compound  symmetry  system  method  remark  result
MnO  R-3m, rhombohedral  +1% axial strain in the [11-20] direction  PET-OMat-S (machine-learned potential)  doubtful  strain energy 0.573 meV/atom; uniaxial stress (+ tensile, − compressive) 1.608 GPa
LaYAl2O6  R32, rhombohedral  -0.8% axial strain in the [0001] direction  MACE-MPA-0+D3(BJ) (machine-learned potential)  -  strain energy 0.742 meV/atom; uniaxial stress (+ tensile, − compressive) -2.839 GPa
W2MoO9  Cmmm, orthorhombic  +1.2% axial strain in the [010] direction  PBEsol  -  strain energy 2.165 meV/atom; uniaxial stress (+ tensile, − compressive) 4.177 GPa
PtS  P42/mmc, tetragonal  (100)-plane biaxial strain: +1.5%  PET-OMAD-S (machine-learned potential)  -  strain energy 6.354 meV/atom; average in-plane stress (σxx + σyy)/2 (tensile > 0) 3.579 GPa